OH adsorbed on clean cubic TaN(100) (distorted), molecular adsorption, coverage 0.65 nm⁻² / vdW-DF2 (remark: the thin slab distorts; the surface is metastable, as it has a lower form) / shortest adsorbate–surface O–Ta distance: 1.96 Å